Simulation summary

A surface Mo atom (bonded to 10 Mo, and to N of the adsorbate; 0.2 Å above the adsorbate-free surface's top heavy atom; one of 3 alike) beside intact adsorbed Zr(NEtMe)4 on adsorbate-free Mo(110) (coverage = 0.65/nm2) was studied in RPBE ΔSCF on r²SCAN+rVV10 geometries (remark: its lab check passed, but had no case like this), where its binding energy of the Mo 3d5/2 photoemission line (zero at the Fermi level, calibrated using one measured line) equals 227.76 eV and its binding energy offset of the molybdenum 3d5/2 photoemission peak from the substrate's own peak equals -0.13 eV.